Ru7Nb3O20 (space group No. 35)
functional: DFT (r2SCAN)
remark: the magnetic order is undecided
net magnetization: 0.13 Bohr magnetons per atom

K5Cr8S16 (space group No. 166)
functional: DFT (r2SCAN)
remark: the magnetic order is undecided
net magnetization: 0.72 Bohr magnetons per atom

Na2SrTh2N4 (space group No. 166)
functional: r2SCAN+rVV10
net magnetization: 0.00 Bohr magnetons per atom

AgMoO2(AsO4) (space group No. 33)
functional: r2SCAN+rVV10
net magnetization: 0.00 Bohr magnetons per atom